Computed values

With MACE-MPA-0 (machine-learned potential), we obtain for BaCaFeNbO6 (F-43m) (remark: without LO-TO splitting) a highest-frequency Γ mode without LO–TO splitting of 766 cm-1.